Simulation summary

Crystal & Space group & Theory & Remark & Energy of mixing from Nb2WVO8 and Ta2WVO8 in the P2/m structure [meV/atom] \\
\hline
VWNbTaO$_{8}$ & #6 & DFT-r2SCAN & doubtful: it includes the strain energy of another functional's geometry & -1.776 \\